Simulation summary

monoclinic Pd3Ag2AuO6 (palladium silver gold oxide) (space group P2/m, monoclinic) was studied in DFT-LDA, where its energy of formation equals -0.58 eV/atom. orthorhombic LiNi2Ge (lithium nickel germanide) (space group Immm, orthorhombic) was studied in DFT (PBEsol), where its volume equals 11.0 Å³/atom.